DFT results

monoclinic RhSi₃P₃ (space group No. 4) by DFT-r2SCAN -> elastic stiffness C44 78.3 GPa, elastic stiffness C55 97.4 GPa, elastic stiffness C66 63.7 GPa, elastic stiffness C15 -2.3 GPa, elastic stiffness C25 -2.6 GPa, elastic stiffness C35 -1.0 GPa